Computed values

Q: What does BEEF-vdW on rev-vdW-DF2 geometries give for an ordered monolayer of the thiol C11H24OS (R-SH → RS* + H*, R = 11-hydroxyundecyl, H* on a surface anion) on bare monoclinic ZrO2(-111) (4.51 molecules per nm², 2 per cell) (remark: this kind of calculation missed its lab check; such changes were mostly too negative; protons moved, so the layer isn't quite the equation's product)?
A: The work function shift relative to the uncoated surface, from the vacuum potential step in the absence of band bending is 0.13 eV.

Q: What does optB88-vdW on rev-vdW-DF2 geometries give for an ordered monolayer of the thiol C6H6S (R-SH → RS* + ½ H2, R = phenyl) on bare (0001)-oriented rhenium surface (3.81 molecules per square nanometre, with 2 in the computational cell) (remark: this kind of calculation missed its lab check; such changes were mostly too negative; noisy by about 0.05 eV; a ring has leant over, and binds through its carbons)?
A: The work function shift ΔΦ on coating is -1.59 eV.

Q: What does BEEF-vdW on rev-vdW-DF2 geometries give for an ordered monolayer of the phosphonic acid C11H26NO3P (R-PO(OH)2 → RPO3H* + H*, R = 11-aminoundecyl, H* on a surface anion) on bare (101)-oriented anatase TiO₂ substrate (2.58 molecules per square nanometre, with 1 in the computational cell) (remark: this kind of calculation missed its lab check; such changes were mostly too negative)?
A: The work function shift relative to the uncoated surface, from the vacuum potential step in the absence of band bending is -1.59 eV.

Q: What does optB88-vdW on rev-vdW-DF2 geometries give for an ordered monolayer of the carboxylic acid C12H24O3 (R-COOH → RCOO* + H*, R = 11-hydroxyundecyl, H* on a surface anion) on pristine (101̄0) face of GaN (4.06 molecules per square nanometre, with 2 in the computational cell) (remark: this kind of calculation missed its lab check; such changes were mostly too negative)?
A: The work function shift relative to the uncoated surface, from the vacuum potential step in the absence of band bending is -0.22 eV.

Task: estimate the rev-vdW-DF2 result for an ordered monolayer of the amine C6H7N (R-NH2 → RNH2*, R = phenyl) on bare tetragonal SrTiO3(001), SrO-ended (3.3 molecules per nm², 1 per cell) (remark: this kind of calculation missed its lab check; such changes were mostly too negative).
Answer: work function shift relative to the uncoated surface, from the vacuum potential step in the absence of band bending 0.27 eV

Q: What does BEEF-vdW on rev-vdW-DF2 geometries give for an ordered monolayer of the silanetriol C11H27NO3Si (O-H* + R-Si(OH)3 → O-Si(OH)2R* + H2O, R = 11-aminoundecyl) on silanol-terminated alpha-quartz SiO₂(0001) (9.7 OH nm⁻², all geminal) (3.25 molecules per square nanometre, with 2 in the computational cell) (remark: this kind of calculation missed its lab check; such changes were mostly too negative; the silanes aren't cross-linked)?
A: The work function shift relative to the uncoated surface, from the vacuum potential step in the absence of band bending is 0.35 eV.

Task: estimate the optB88-vdW on rev-vdW-DF2 geometries result for an ordered monolayer of the aminosilane C12H29NSi (O-H* + R-SiMe2(NMe2) → O-SiMe2R* + HNMe2, R = octyl) on hydroxylated α-Al₂O₃(11̄02) with 4.1 terminal and 4.1 bridging OH per nm² (2.74 molecules per square nanometre, with 2 in the computational cell) (remark: this kind of calculation missed its lab check; such changes were mostly too negative).
Answer: work function shift relative to the uncoated surface, from the vacuum potential step in the absence of band bending 0.18 eV

Q: What does rev-vdW-DF2 give for an ordered monolayer of the alcohol C8H18O (R-OH → RO* + ½ H2, R = octyl) on bare RuAl(110) (3.99 molecules per nm², 1 per cell) (remark: this kind of calculation missed its lab check; r2SCAN+rVV10's magnetism here may be an artefact; such changes were mostly too negative)?
A: The work function shift ΔΦ on coating is -1.92 eV.

Task: estimate the BEEF-vdW on rev-vdW-DF2 geometries result for an ordered monolayer of the amine C10H6F17N (R-NH2 → RNH2*, R = 1H,1H,2H,2H-perfluorodecyl) on bare Ag(111) (2.78 molecules per nm², 1 per cell) (remark: this kind of calculation missed its lab check; such changes were mostly too negative).
Answer: work function shift ΔΦ on coating -0.85 eV

Task: estimate the rev-vdW-DF2 result for an ordered monolayer of the carboxylic acid C7H5F9O2 (R-COOH → RCOO* + H*, R = 1H,1H,2H,2H-perfluorohexyl, H* on a surface anion) on bare rutile SnO2(110) (3.11 molecules per nm², 2 per cell) (remark: this kind of calculation missed its lab check; sensitive to the slab's thickness; such changes were mostly too negative).
Answer: work function shift relative to the uncoated surface, from the vacuum potential step in the absence of band bending -0.17 eV

Task: estimate the r2SCAN+rVV10 on rev-vdW-DF2 geometries result for an ordered monolayer of the phosphonic acid C18H39O3P (R-PO(OH)2 → RPO3* + H2, R = octadecyl) on bare Ru(0001) (3.17 molecules per nm², 1 per cell) (remark: this kind of calculation missed its lab check; such changes were mostly too negative).
Answer: work function shift ΔΦ on coating -0.96 eV

Task: estimate the r2SCAN+rVV10 on rev-vdW-DF2 geometries result for an ordered monolayer of the phosphonic acid C8H19O3P (R-PO(OH)2 → RPO3* + H2, R = octyl) on bare (111)-oriented aluminum surface (3.63 molecules per square nanometre, with 1 in the computational cell) (remark: this kind of calculation missed its lab check; such changes were mostly too negative; a thicker slab binds a little more weakly).
Answer: work function shift ΔΦ on coating -1.24 eV

Q: What does rev-vdW-DF2 give for an ordered monolayer of the carboxylic acid C13H23F3O2 (R-COOH → RCOO* + ½ H2, R = 12,12,12-trifluorododecyl) on pristine (110) face of NiAl (3.46 molecules per square nanometre, with 2 in the computational cell) (remark: this kind of calculation missed its lab check; such changes were mostly too negative)?
A: The work function shift ΔΦ on coating is -0.95 eV.

Q: What does r2SCAN+rVV10 on rev-vdW-DF2 geometries give for an ordered monolayer of the carboxylic acid C9H18O2 (R-COOH → RCOO* + H*, R = octyl, H* on a surface anion) on pristine (100) face of MgO (4.55 molecules per square nanometre, with 2 in the computational cell) (remark: this kind of calculation missed its lab check; such changes were mostly too negative)?
A: The work function shift relative to the uncoated surface, from the vacuum potential step in the absence of band bending is 1.09 eV.

Q: What does r2SCAN+rVV10 on rev-vdW-DF2 geometries give for an ordered monolayer of the thiol C6H5F9S (R-SH → RS* + ½ H2, R = 1H,1H,2H,2H-perfluorohexyl) on bare (111)-oriented rhodium surface (3.22 molecules per square nanometre, with 2 in the computational cell) (remark: this kind of calculation missed its lab check; such changes were mostly too negative)?
A: The work function shift ΔΦ on coating is -0.09 eV.

Task: estimate the r2SCAN+rVV10 on rev-vdW-DF2 geometries result for an ordered monolayer of the amine C6H7N (R-NH2 → RNH2*, R = phenyl) on bare Pd(111) (5.09 molecules per nm², 2 per cell) (remark: this kind of calculation missed its lab check; r2SCAN+rVV10's magnetism here may be an artefact; such changes were mostly too negative; not every molecule is bonded to the surface; without spin, though the layer may be magnetic).
Answer: work function shift ΔΦ on coating -1.80 eV